DFT results

Within r²SCAN+rVV10, tricarbonyl(trimethylenemethane)ruthenium adsorbed on a full inhibitor layer of methanesulfonic acid (bound by MeSO3H + OH* → CH3SO3* + H2O; 3.4 per nm²) on amorphous SiO$_2$ with 4.1 OH per 100 Å² of surface (1.45 nm² cell) (remark: not checked against measurements; one patch of a glass that a learned potential made; the slab has a lower form) is found to have an adsorption energy for molecular (undissociated) adsorption, negative if favorable of -0.67 eV.